Computed values

When HfZr3Ti2Ni2 in I4mm is calculated with PET-OMat-S (machine-learned potential), the K_0 is 114 GPa.

When PbSnAgYS4 in #10 is calculated with MACE-MPA-0 (machine-learned potential), the K_0 is 59 GPa.